Relaxed structures from a DFT study of Mg on Si's site next to P on Si's site in Si3N4 (P63/m)

They can include metastable forms and reference structures, such as a clean host or a free molecule. Learned potentials proposed many of the starting structures, and made any amorphous part.

A periodic cell (MgN96PSi70, charge +1, net moment 2 μB), relaxed in HSE06:
168
Lattice="0 -13.1593 0 11.3963 -6.5797 0 -3.7988 6.5797 11.6104" pbc="T T T"
N 8.614 -15.334 0.729
Si 5.385 -14.68 0.727
Si 10.02 -14.323 0.732
N 5.215 -12.955 0.726
N 1.366 -11.195 0.721
N 8.965 -11.153 0.741
Si -0.214 -10.493 0.722
Si 7.368 -10.485 0.735
N -0.004 -8.782 0.703
N 4.868 -8.714 0.712
Si 1.582 -8.101 0.715
Si 9.189 -8.066 0.725
P 6.191 -7.692 0.689
N 1.402 -6.377 0.719
N 9.019 -6.358 0.72
N 5.159 -4.537 0.689
Si 3.564 -3.88 0.713
N 1.02 -2.171 0.717
N 3.787 -2.174 0.728
Si 2.414 -1.137 0.723
N 7.532 -8.715 0.771
N 6.222 -6.694 1.898
N 3.797 -10.97 2.128
N 2.414 -8.556 2.15
Si 6.009 -5.023 2.111
N 10.377 -17.571 2.179
Si 7.812 -15.81 2.185
N 6.221 -15.127 2.181
N 2.388 -13.362 2.178
N 10.014 -13.376 2.171
Si 5.165 -12.008 2.175
Si 9.823 -11.663 2.173
Si 2.209 -11.638 2.169
N 6.586 -10.994 2.185
Si 4.001 -9.25 2.208
N 10.043 -8.535 2.159
Si 1.388 -5.439 2.175
Si 8.964 -5.41 2.171
N 0.007 -4.394 2.172
N 2.783 -4.409 2.17
N 7.6 -4.361 2.186
Si 0.232 -2.687 2.165
N 8.62 -15.299 3.63
Si 5.385 -14.677 3.628
Si 10.041 -14.31 3.632
N 5.2 -12.955 3.628
N 8.991 -11.302 3.634
N 1.38 -11.192 3.624
Si 7.425 -10.608 3.64
Si -0.2 -10.488 3.623
N 0.009 -8.779 3.621
N 4.711 -8.815 3.639
Si 1.607 -8.112 3.626
Si 9.293 -8.078 3.636
Mg 6.231 -7.658 3.587
N 1.424 -6.385 3.627
N 8.964 -6.378 3.629
N 5.18 -4.658 3.619
Si 3.591 -3.923 3.623
N 1.029 -2.187 3.618
N 3.804 -2.207 3.63
Si 2.427 -1.159 3.621
N 7.768 -8.903 3.66
Si 5.161 -12.014 5.084
Si 2.204 -11.648 5.08
N 3.789 -10.987 5.117
N 6.588 -11.019 5.082
Si 3.989 -9.264 5.066
N 2.399 -8.568 5.099
N -1.37 -6.804 5.097
Si 1.393 -5.444 5.081
Si 8.981 -5.406 5.077
Si -1.561 -5.092 5.09
Si 6.027 -4.936 5.115
N 0.016 -4.397 5.079
N 2.787 -4.411 5.082
N 7.626 -4.341 5.074
Si 0.251 -2.691 5.08
Si 7.825 -2.627 5.081
N 6.218 -1.979 5.081
N -1.311 -1.934 5.093
N 2.384 -0.213 5.071
N -1.007 2.163 5.074
N 6.242 -6.65 5.283
N 7.606 -8.767 6.442
N 8.613 -15.314 6.541
N 5.211 -12.959 6.536
N 1.366 -11.205 6.532
N 8.983 -11.19 6.526
Si -0.21 -10.496 6.533
Si 7.396 -10.508 6.518
N 4.81 -8.735 6.535
Si 1.582 -8.108 6.541
Si 9.21 -8.083 6.522
Si -1.366 -7.739 6.548
N 1.411 -6.382 6.539
N 8.973 -6.367 6.523
Si 3.565 -3.888 6.541
N 1.038 -2.188 6.534
N 3.794 -2.182 6.536
Si 5.387 -1.52 6.536
Si 2.421 -1.146 6.524
N -0.004 -8.787 6.551
Si 6.211 -7.738 6.616
N 5.161 -4.56 6.558
Si 5.178 -12.001 7.978
N 3.801 -10.96 7.989
N 6.584 -10.976 7.972
Si 4.004 -9.243 7.993
N 2.419 -8.552 7.994
N -1.402 -6.783 7.991
N 6.186 -6.784 8.045
Si 1.375 -5.432 7.986
Si -1.589 -5.064 7.986
Si 5.999 -5.058 8.002
N -0.003 -4.389 7.982
N 2.771 -4.402 7.99
N 7.587 -4.382 7.981
Si 0.21 -2.681 7.971
Si 7.804 -2.666 7.986
N -1.372 -1.96 7.973
N 6.219 -1.97 7.987
N 2.398 -0.202 7.978
Si -2.433 1.16 7.987
Si 2.21 1.522 7.978
N -1.028 2.167 7.979
Si 7.388 -10.483 9.429
N -0.004 -8.777 9.44
N 4.816 -8.761 9.449
N 7.598 -8.767 9.413
Si 1.586 -8.1 9.442
Si -1.381 -7.732 9.44
N 1.407 -6.373 9.441
N -2.424 -4.602 9.431
N 5.161 -4.611 9.448
Si 3.582 -3.911 9.439
N 1.015 -2.175 9.418
Si -2.206 -1.512 9.429
Si 5.387 -1.515 9.432
Si 2.416 -1.175 9.4
N -2.4 0.208 9.432
N 5.204 0.207 9.43
N 1.362 1.945 9.43
Si -0.22 2.668 9.431
N -2.791 4.415 9.438
Si 6.21 -7.734 9.477
N 3.798 -2.196 9.451
Si 5.183 -11.999 10.876
N 3.79 -10.981 10.888
N 6.576 -10.98 10.875
Si 4.001 -9.259 10.894
N 2.422 -8.551 10.889
N -1.407 -6.773 10.883
N 6.181 -6.776 10.912
Si 1.374 -5.426 10.89
Si -1.591 -5.05 10.884
Si 5.998 -5.052 10.897
N 0.003 -4.372 10.888
N 2.77 -4.388 10.895
N 7.586 -4.382 10.886
Si 0.217 -2.665 10.869
Si 7.801 -2.67 10.884
N -1.363 -1.96 10.878
N 6.203 -1.972 10.893
N 2.37 -0.247 10.882
Si -2.431 1.155 10.884
Si 2.195 1.53 10.883
N -1.035 2.18 10.879

A periodic cell (MgN96PSi70, net moment 1 μB), relaxed in HSE06:
168
Lattice="0 -13.1593 0 11.3963 -6.5797 0 -3.7988 6.5797 11.6104" pbc="T T T"
N 8.619 -15.295 0.735
Si 5.386 -14.676 0.729
Si 10.039 -14.31 0.735
N 5.193 -12.953 0.73
N 8.988 -11.299 0.725
N 1.374 -11.192 0.725
Si 7.419 -10.599 0.714
Si -0.209 -10.488 0.722
N 7.753 -8.895 0.698
N 0.01 -8.777 0.734
N 4.716 -8.84 0.721
Si 1.609 -8.113 0.727
Si 9.282 -8.076 0.711
Mg 6.204 -7.629 0.724
N 1.426 -6.384 0.729
N 8.996 -6.374 0.728
N 5.188 -4.638 0.744
Si 3.608 -3.925 0.731
N 1.025 -2.187 0.729
N 3.803 -2.204 0.728
Si 2.424 -1.162 0.722
Si 4.002 -9.259 2.144
N 10.377 -17.562 2.175
Si 7.814 -15.812 2.177
N 6.224 -15.122 2.181
N 2.382 -13.366 2.166
N 10.014 -13.374 2.199
Si 5.163 -12.009 2.181
Si 9.82 -11.661 2.186
Si 2.204 -11.641 2.179
N 3.791 -10.978 2.235
N 6.586 -10.999 2.173
N 2.415 -8.557 2.205
N 10.036 -8.542 2.189
Si 1.39 -5.436 2.179
Si 8.971 -5.411 2.176
Si 6.01 -5.023 2.233
N 0.006 -4.395 2.179
N 2.784 -4.406 2.185
N 7.605 -4.362 2.181
Si 0.226 -2.687 2.18
N 6.22 -6.698 2.449
N 8.614 -15.329 3.636
Si 5.387 -14.681 3.632
Si 10.021 -14.319 3.643
N 5.216 -12.956 3.632
N 1.364 -11.195 3.628
N 8.964 -11.156 3.622
Si -0.214 -10.488 3.629
Si 7.367 -10.487 3.622
N 4.869 -8.719 3.642
N 7.532 -8.718 3.584
Si 1.585 -8.1 3.638
Si 9.187 -8.068 3.623
N 1.406 -6.375 3.636
N 9.023 -6.36 3.631
Si 3.569 -3.883 3.641
N 1.018 -2.174 3.628
N 3.788 -2.175 3.631
Si 2.412 -1.141 3.619
N -0.002 -8.777 3.65
P 6.191 -7.694 3.655
N 5.163 -4.539 3.667
Si 5.174 -12.006 5.078
Si 2.206 -11.633 5.076
N 3.803 -10.955 5.078
N 6.572 -10.971 5.073
Si 4.017 -9.246 5.097
N 2.44 -8.538 5.084
N -1.418 -6.776 5.082
N 6.169 -6.829 5.078
Si 1.371 -5.424 5.083
Si 8.985 -5.421 5.085
Si -1.599 -5.054 5.079
Si 5.997 -5.053 5.08
N -0.011 -4.386 5.07
N 2.767 -4.397 5.088
N 7.591 -4.4 5.084
Si 0.202 -2.674 5.073
Si 7.804 -2.677 5.081
N -1.395 -1.976 5.065
N 6.221 -1.973 5.085
N 2.392 -0.197 5.063
N -1.022 2.182 5.083
N 8.614 -15.336 6.529
N 5.212 -12.953 6.526
N 1.375 -11.178 6.521
N 8.964 -11.189 6.528
Si -0.208 -10.479 6.531
Si 7.384 -10.491 6.531
N 0.001 -8.764 6.531
N 4.817 -8.759 6.548
N 7.599 -8.777 6.506
Si 1.594 -8.093 6.536
Si 9.189 -8.099 6.529
Si -1.383 -7.729 6.532
N 1.408 -6.37 6.532
N 9.003 -6.377 6.529
N 5.163 -4.638 6.536
Si 3.583 -3.911 6.537
N 1.008 -2.174 6.515
N 3.797 -2.197 6.545
Si 5.387 -1.518 6.533
Si 2.41 -1.154 6.508
Si 6.217 -7.758 6.559
N 2.38 -0.207 7.93
Si 5.176 -12.006 7.98
N 3.797 -10.97 7.985
N 6.573 -10.98 7.975
Si 4.003 -9.257 7.998
N 2.43 -8.538 7.983
N -1.418 -6.779 7.978
N 6.204 -6.787 7.982
Si 1.375 -5.424 7.986
Si -1.592 -5.056 7.981
Si 6.011 -5.066 7.987
N -0.003 -4.385 7.966
N 2.783 -4.404 7.992
N 7.597 -4.39 7.979
Si 0.216 -2.669 7.983
Si 7.809 -2.677 7.979
N -1.377 -1.975 7.972
N 6.22 -1.975 7.983
Si -2.416 1.152 7.983
Si 2.201 1.518 7.98
N -1.023 2.179 7.978
Si 7.381 -10.497 9.433
N -0.009 -8.754 9.434
N 7.596 -8.785 9.411
N 4.815 -8.733 9.434
Si 1.587 -8.1 9.434
Si -1.383 -7.724 9.429
Si 6.23 -7.743 9.433
N 1.404 -6.379 9.428
N -2.437 -4.623 9.428
N 5.181 -4.619 9.441
Si 3.593 -3.915 9.444
N 1.02 -2.182 9.426
Si -2.212 -1.528 9.427
Si 5.4 -1.506 9.437
Si 2.402 -1.114 9.418
N -2.386 0.199 9.428
N 5.234 0.213 9.428
N 1.38 2.061 9.402
Si -0.214 2.694 9.426
N -2.766 4.392 9.423
N 3.804 -2.192 9.51
N 2.461 -0.07 10.689
N -0.015 -4.412 10.847
Si 2.223 1.554 10.844
Si 5.151 -11.993 10.879
N 6.575 -10.988 10.887
N 3.813 -10.913 10.897
Si 4.018 -9.216 10.894
N 2.427 -8.529 10.89
N -1.425 -6.793 10.886
N 6.229 -6.802 10.879
Si 1.36 -5.434 10.88
Si -1.597 -5.068 10.879
Si 6.034 -5.09 10.879
N 2.791 -4.447 10.882
N 7.615 -4.399 10.883
Si 0.201 -2.684 10.894
N -1.398 -1.989 10.867
N 6.277 -1.948 10.868
Si -2.398 1.14 10.885
N -1.005 2.171 10.884
Si -3.556 3.89 10.876

A periodic cell (MgN96PSi70, charge -1), relaxed in HSE06:
168
Lattice="0 -13.1593 0 11.3963 -6.5797 0 -3.7988 6.5797 11.6104" pbc="T T T"
N 8.621 -15.299 0.734
Si 5.388 -14.671 0.728
Si 10.038 -14.307 0.735
N 5.19 -12.952 0.729
N 8.977 -11.309 0.725
N 1.375 -11.192 0.724
Si -0.21 -10.49 0.722
Si 7.426 -10.505 0.724
N 0.009 -8.777 0.736
N 4.711 -8.819 0.721
Si 1.61 -8.112 0.727
Si 9.213 -8.126 0.723
Mg 6.274 -7.671 0.721
N 1.424 -6.383 0.728
N 8.995 -6.382 0.729
N 5.19 -4.639 0.744
Si 3.61 -3.927 0.73
N 1.033 -2.195 0.726
N 3.806 -2.205 0.725
Si 2.423 -1.165 0.72
N 7.764 -8.898 0.755
Si 4.01 -9.254 2.143
N 10.376 -17.563 2.175
Si 7.814 -15.818 2.176
N 6.227 -15.119 2.179
N 2.381 -13.366 2.164
N 10.016 -13.372 2.2
Si 5.174 -12.004 2.181
Si 9.811 -11.652 2.178
Si 2.208 -11.64 2.177
N 3.793 -10.976 2.234
N 6.581 -11.003 2.179
N 2.415 -8.558 2.206
N 10.064 -8.517 2.2
Si 1.384 -5.432 2.178
Si 8.97 -5.425 2.169
Si 6.011 -5.036 2.232
N 0.005 -4.391 2.182
N 2.786 -4.411 2.184
N 7.605 -4.366 2.183
Si 0.223 -2.677 2.181
N 6.215 -6.706 2.453
N 8.616 -15.331 3.635
Si 5.388 -14.679 3.631
Si 10.021 -14.317 3.64
N 5.208 -12.958 3.635
N 1.364 -11.193 3.625
N 8.961 -11.152 3.622
Si -0.216 -10.489 3.626
Si 7.36 -10.475 3.615
N 4.87 -8.718 3.646
Si 1.585 -8.1 3.637
Si 9.188 -8.075 3.618
N 1.404 -6.376 3.635
N 9.02 -6.361 3.633
Si 3.57 -3.885 3.638
N 1.033 -2.185 3.633
N 3.792 -2.177 3.622
Si 2.416 -1.143 3.616
N -0.002 -8.777 3.652
N 7.53 -8.714 3.659
P 6.202 -7.698 3.663
N 5.165 -4.539 3.666
Si 5.175 -12.007 5.078
Si 2.207 -11.631 5.073
N 3.803 -10.954 5.079
N 6.572 -10.975 5.076
Si 4.02 -9.246 5.095
N 2.441 -8.537 5.084
N -1.42 -6.775 5.081
N 6.163 -6.823 5.086
Si 1.369 -5.424 5.081
Si 8.982 -5.424 5.081
Si 5.995 -5.052 5.082
Si -1.603 -5.049 5.074
N -0.011 -4.386 5.072
N 2.769 -4.403 5.086
N 7.591 -4.399 5.085
Si 0.204 -2.674 5.073
Si 7.805 -2.677 5.08
N -1.39 -1.973 5.07
N 6.226 -1.969 5.082
N 2.389 -0.194 5.059
N -1.023 2.181 5.082
N 8.618 -15.338 6.527
N 5.208 -12.954 6.528
N 1.374 -11.173 6.518
N 8.963 -11.189 6.528
Si -0.21 -10.478 6.53
Si 7.381 -10.49 6.531
N 0.001 -8.763 6.531
N 4.817 -8.758 6.549
N 7.598 -8.776 6.528
Si 1.594 -8.093 6.535
Si 9.189 -8.101 6.529
Si -1.383 -7.727 6.531
N 1.404 -6.371 6.531
N 9.002 -6.377 6.529
N 5.163 -4.632 6.537
Si 3.58 -3.908 6.537
N 1.011 -2.177 6.516
N 3.796 -2.195 6.512
Si 5.386 -1.519 6.533
Si 2.411 -1.153 6.503
Si 6.218 -7.755 6.562
N 2.371 -0.202 7.921
Si 5.174 -12.009 7.985
N 3.797 -10.969 7.983
N 6.572 -10.982 7.977
Si 4.003 -9.258 7.998
N 2.43 -8.536 7.983
N -1.419 -6.779 7.978
N 6.201 -6.784 7.986
Si 1.378 -5.423 7.986
Si -1.592 -5.055 7.98
Si 6.006 -5.06 7.993
N -0.003 -4.386 7.965
N 2.782 -4.409 7.987
N 7.597 -4.389 7.977
Si 0.218 -2.669 7.984
Si 7.809 -2.674 7.98
N -1.376 -1.974 7.973
N 6.227 -1.969 7.978
Si -2.418 1.153 7.983
Si 2.2 1.518 7.978
N -1.022 2.178 7.977
Si 7.379 -10.498 9.435
N -0.007 -8.754 9.432
N 7.595 -8.785 9.416
N 4.816 -8.735 9.435
Si 1.588 -8.096 9.436
Si -1.385 -7.726 9.43
Si 6.23 -7.741 9.436
N 1.403 -6.377 9.429
N -2.436 -4.622 9.428
N 5.176 -4.616 9.441
Si 3.587 -3.896 9.447
N 1.02 -2.18 9.423
N 3.802 -2.187 9.407
Si -2.212 -1.528 9.428
Si 5.391 -1.516 9.44
Si 2.416 -1.12 9.407
N -2.387 0.2 9.428
N 5.232 0.211 9.428
N 1.381 2.062 9.402
Si -0.213 2.693 9.426
N -2.763 4.388 9.421
N 2.452 -0.081 10.684
N -0.01 -4.408 10.848
Si 2.224 1.54 10.844
Si 5.151 -12.008 10.887
N 6.574 -10.989 10.887
N 3.813 -10.919 10.895
Si 4.018 -9.224 10.895
N 2.43 -8.528 10.889
N -1.425 -6.792 10.884
N 6.23 -6.801 10.879
Si 1.378 -5.422 10.883
Si -1.591 -5.066 10.879
Si 6.021 -5.083 10.887
N 2.793 -4.433 10.885
N 7.61 -4.396 10.881
Si 0.208 -2.678 10.896
Si 7.825 -2.68 10.878
N -1.398 -1.989 10.867
N 6.276 -1.939 10.868
Si -2.405 1.145 10.885
N -1.003 2.167 10.883

A periodic cell (MgN96PSi70, charge +1, net moment 2 μB), relaxed in DD-r2SCAN (24.8% exact exchange):
168
Lattice="0 -13.1054 0 11.3496 -6.5527 0 -3.7832 6.5527 11.5686" pbc="T T T"
N 8.574 -15.271 0.726
Si 5.359 -14.616 0.723
Si 9.975 -14.265 0.729
N 5.19 -12.898 0.722
N 1.36 -11.149 0.718
N 8.928 -11.107 0.737
Si -0.213 -10.45 0.718
Si 7.338 -10.443 0.73
N -0.006 -8.745 0.702
N 4.845 -8.678 0.708
Si 1.573 -8.064 0.712
Si 9.149 -8.029 0.721
P 6.164 -7.663 0.685
N 1.394 -6.348 0.715
N 8.979 -6.329 0.717
N 5.138 -4.52 0.685
Si 3.551 -3.864 0.709
N 1.012 -2.162 0.713
N 3.769 -2.164 0.724
Si 2.401 -1.134 0.719
N 7.5 -8.68 0.767
N 6.195 -6.668 1.889
N 3.78 -10.924 2.12
N 2.4 -8.519 2.141
N 9.998 -8.498 2.15
Si 5.984 -5.004 2.103
N 10.335 -17.497 2.17
Si 7.775 -15.743 2.176
N 6.191 -15.062 2.172
N 2.377 -13.309 2.169
N 9.97 -13.322 2.163
Si 5.142 -11.956 2.166
Si 2.199 -11.592 2.161
Si 9.782 -11.616 2.164
N 6.558 -10.948 2.174
Si 3.98 -9.211 2.199
Si 1.382 -5.414 2.166
Si 8.926 -5.384 2.162
N 0.005 -4.375 2.163
N 2.772 -4.389 2.161
N 7.566 -4.342 2.177
Si 0.227 -2.675 2.155
N 8.581 -15.238 3.616
Si 5.36 -14.613 3.614
Si 9.996 -14.253 3.618
N 5.177 -12.898 3.614
N 8.954 -11.254 3.62
N 1.375 -11.146 3.61
Si 7.393 -10.571 3.624
Si -0.199 -10.445 3.609
N 7.734 -8.865 3.636
N 4.687 -8.777 3.625
N 0.007 -8.742 3.607
Si 1.597 -8.075 3.612
Si 9.257 -8.039 3.62
Mg 6.197 -7.627 3.568
N 1.416 -6.355 3.612
N 8.924 -6.348 3.615
N 5.158 -4.639 3.606
Si 3.576 -3.906 3.609
N 1.02 -2.177 3.604
N 3.787 -2.197 3.615
Si 2.413 -1.155 3.607
Si 3.968 -9.224 5.046
Si 5.14 -11.961 5.065
Si 2.195 -11.601 5.06
N 6.562 -10.971 5.063
N 3.772 -10.941 5.097
N 2.385 -8.531 5.08
N -1.367 -6.777 5.077
Si 1.387 -5.419 5.062
Si 8.947 -5.381 5.058
Si -1.556 -5.073 5.071
Si 6 -4.908 5.095
N 0.013 -4.378 5.06
N 2.775 -4.39 5.063
N 7.593 -4.324 5.056
Si 0.244 -2.679 5.06
Si 7.789 -2.615 5.062
N 6.188 -1.969 5.062
N -1.313 -1.927 5.073
N 2.372 -0.213 5.052
N -1.002 2.158 5.055
N 6.215 -6.625 5.265
N 7.573 -8.731 6.42
N 8.574 -15.252 6.517
N 5.188 -12.902 6.511
N 1.361 -11.159 6.508
N 8.947 -11.145 6.501
Si -0.208 -10.452 6.509
Si 7.367 -10.463 6.495
N -0.006 -8.749 6.526
N 4.785 -8.697 6.511
Si 1.573 -8.071 6.516
Si 9.168 -8.047 6.498
Si -1.365 -7.709 6.523
N 1.403 -6.352 6.514
N 8.934 -6.338 6.497
N 5.138 -4.543 6.533
Si 3.551 -3.871 6.516
N 1.029 -2.178 6.509
N 3.777 -2.172 6.511
Si 5.362 -1.51 6.511
Si 2.407 -1.142 6.499
Si 6.185 -7.716 6.599
Si 5.157 -11.948 7.948
N 6.557 -10.928 7.943
Si 0.204 -2.668 7.941
N -1.371 -1.95 7.944
N 2.386 -0.203 7.948
Si 2.2 1.514 7.948
N -1.023 2.16 7.949
N 3.783 -10.914 7.959
Si 3.982 -9.204 7.963
N 2.405 -8.515 7.964
N -1.399 -6.757 7.961
N 6.16 -6.758 8.016
Si 1.369 -5.407 7.956
Si -1.584 -5.044 7.956
Si 5.973 -5.039 7.972
N -0.005 -4.37 7.952
N 2.759 -4.382 7.961
N 7.554 -4.363 7.951
Si 7.768 -2.654 7.956
N 6.189 -1.96 7.957
Si -2.423 1.157 7.956
Si 7.359 -10.439 9.394
N -0.007 -8.741 9.404
N 4.792 -8.725 9.414
N 7.565 -8.73 9.382
Si 1.576 -8.063 9.406
Si -1.379 -7.701 9.405
Si 6.181 -7.703 9.443
N 1.399 -6.344 9.406
N -2.414 -4.583 9.396
N 5.14 -4.592 9.413
Si 3.568 -3.894 9.403
N 1.007 -2.167 9.383
N 3.78 -2.186 9.415
Si -2.2 -1.503 9.394
Si 5.362 -1.505 9.397
Si 2.403 -1.171 9.365
N -2.392 0.21 9.396
N 5.18 0.21 9.395
N 1.357 1.937 9.394
Si -0.218 2.657 9.395
N -2.783 4.396 9.402
Si 5.161 -11.947 10.836
N 3.772 -10.935 10.848
N 6.549 -10.933 10.836
N 2.408 -8.514 10.849
N -1.403 -6.746 10.842
Si 1.368 -5.401 10.849
Si -1.586 -5.031 10.844
N 0.001 -4.354 10.848
N 7.553 -4.363 10.845
Si 0.211 -2.652 10.829
Si 7.765 -2.658 10.844
N -1.361 -1.95 10.838
N 2.359 -0.247 10.841
Si -2.421 1.153 10.844
Si 2.185 1.522 10.842
N -1.031 2.173 10.838
Si 3.98 -9.219 10.854
N 6.154 -6.749 10.873
Si 5.973 -5.033 10.857
N 2.759 -4.368 10.854
N 6.173 -1.962 10.852

A periodic cell (MgN96PSi70, net moment 1 μB), relaxed in DD-r2SCAN (24.8% exact exchange):
168
Lattice="0 -13.1054 0 11.3496 -6.5527 0 -3.7832 6.5527 11.5686" pbc="T T T"
N 8.581 -15.233 0.733
Si 5.362 -14.612 0.727
Si 9.994 -14.253 0.733
N 5.171 -12.896 0.729
N 8.951 -11.25 0.724
N 1.369 -11.147 0.724
Si 7.387 -10.56 0.715
Si -0.207 -10.444 0.721
N 7.719 -8.856 0.712
N 4.693 -8.806 0.719
N 0.008 -8.74 0.733
Si 1.6 -8.076 0.726
Si 9.246 -8.035 0.712
Mg 6.169 -7.595 0.722
N 1.419 -6.354 0.727
N 8.959 -6.343 0.727
N 5.168 -4.619 0.742
Si 3.594 -3.908 0.729
N 1.016 -2.178 0.727
N 3.786 -2.193 0.726
Si 2.411 -1.158 0.72
Si 3.982 -9.22 2.138
N 10.336 -17.488 2.169
Si 7.778 -15.745 2.17
N 6.195 -15.057 2.174
N 2.371 -13.313 2.16
N 9.971 -13.321 2.192
Si 5.141 -11.958 2.175
Si 2.194 -11.595 2.172
Si 9.78 -11.615 2.179
N 6.559 -10.953 2.169
N 3.774 -10.932 2.228
N 2.402 -8.52 2.198
N 9.992 -8.504 2.184
Si 1.385 -5.411 2.172
Si 8.934 -5.385 2.171
Si 5.985 -5.004 2.225
N 0.004 -4.376 2.173
N 2.773 -4.386 2.178
N 7.572 -4.343 2.174
Si 0.222 -2.675 2.174
N 6.193 -6.672 2.442
N 8.575 -15.267 3.624
Si 5.362 -14.617 3.62
Si 9.977 -14.262 3.63
N 5.192 -12.9 3.621
N 1.359 -11.149 3.616
N 8.928 -11.111 3.61
Si -0.212 -10.444 3.617
Si 7.339 -10.444 3.611
N -0.003 -8.74 3.638
N 4.847 -8.684 3.631
N 7.501 -8.682 3.573
Si 1.577 -8.063 3.626
Si 9.148 -8.031 3.612
P 6.164 -7.665 3.643
N 1.399 -6.346 3.624
N 8.984 -6.33 3.619
Si 3.556 -3.867 3.628
N 1.011 -2.166 3.617
N 3.772 -2.166 3.618
Si 2.4 -1.138 3.607
N 5.143 -4.522 3.654
N -1.392 -1.966 5.049
N 2.381 -0.197 5.046
Si 5.153 -11.955 5.062
Si 2.197 -11.587 5.059
N 3.786 -10.909 5.061
N 6.546 -10.924 5.057
Si 3.997 -9.207 5.08
N 2.427 -8.501 5.067
N -1.413 -6.75 5.065
N 6.144 -6.802 5.06
Si 1.366 -5.399 5.065
Si 8.948 -5.396 5.068
Si -1.593 -5.035 5.062
Si 5.972 -5.034 5.063
N -0.012 -4.367 5.053
N 2.756 -4.378 5.07
N 7.559 -4.381 5.067
Si 0.198 -2.662 5.056
Si 7.768 -2.665 5.064
N 6.193 -1.963 5.067
N -1.017 2.175 5.066
N 8.576 -15.273 6.506
N 5.189 -12.897 6.505
N 1.37 -11.133 6.499
N 8.928 -11.144 6.506
Si -0.206 -10.436 6.509
Si 7.355 -10.448 6.509
N 0 -8.727 6.509
N 4.794 -8.724 6.525
N 7.566 -8.74 6.485
Si 1.585 -8.056 6.513
Si 9.149 -8.063 6.507
Si -1.38 -7.698 6.51
Si 6.189 -7.727 6.536
N 1.4 -6.341 6.51
N 8.964 -6.348 6.506
N 5.143 -4.619 6.513
Si 3.569 -3.894 6.514
N 1.001 -2.166 6.493
N 3.78 -2.187 6.518
Si 5.362 -1.509 6.51
Si 2.397 -1.15 6.485
N 6.546 -10.933 7.948
N -0.004 -4.367 7.939
N -1.374 -1.965 7.944
N 2.369 -0.208 7.903
Si 5.155 -11.954 7.953
N 3.781 -10.924 7.957
Si 3.982 -9.218 7.97
N 2.416 -8.502 7.955
N -1.413 -6.753 7.951
N 6.177 -6.761 7.954
Si 1.37 -5.398 7.957
Si -1.586 -5.037 7.953
Si 5.985 -5.046 7.959
N 2.772 -4.384 7.963
N 7.564 -4.371 7.951
Si 0.211 -2.657 7.955
Si 7.773 -2.664 7.952
N 6.191 -1.965 7.955
Si -2.406 1.151 7.956
Si 2.192 1.509 7.952
N -1.018 2.173 7.95
Si 7.352 -10.453 9.4
N -0.01 -8.718 9.401
N 4.793 -8.698 9.402
N 7.563 -8.748 9.379
Si 1.578 -8.062 9.401
Si -1.381 -7.694 9.397
Si 6.201 -7.712 9.4
N 1.397 -6.348 9.396
N -2.426 -4.604 9.395
N 5.16 -4.601 9.408
Si 3.579 -3.895 9.41
N 1.013 -2.174 9.392
Si -2.205 -1.518 9.394
Si 5.372 -1.497 9.403
Si 2.392 -1.113 9.385
N -2.378 0.202 9.395
N 5.211 0.215 9.396
N 1.375 2.051 9.37
Si -0.211 2.683 9.393
N -2.76 4.375 9.391
N 3.787 -2.183 9.471
N 2.449 -0.073 10.65
Si 5.131 -11.94 10.84
N 6.55 -10.941 10.849
N -1.42 -6.766 10.848
N 6.201 -6.776 10.841
Si 1.355 -5.408 10.842
Si 6.008 -5.07 10.841
Si -1.591 -5.049 10.842
N -0.016 -4.393 10.81
N 2.781 -4.423 10.844
N 7.581 -4.38 10.846
Si 7.802 -2.677 10.838
N -1.395 -1.979 10.829
N 6.243 -1.94 10.832
Si -2.388 1.139 10.847
Si 2.214 1.545 10.807
N -1 2.164 10.846
N 3.797 -10.868 10.858
Si 3.997 -9.178 10.856
N 2.414 -8.492 10.851
Si 0.197 -2.671 10.855
